First-principles data

Q: What does DFT (PBEsol) give for B diffusion along the Σ5(210)[001] symmetric tilt GB in bcc Mo (remark: the same calculation in r2SCAN missed its lab check)?
A: The energy penalty for substitutional occupancy by B relative to its most stable state there is 0.00 eV.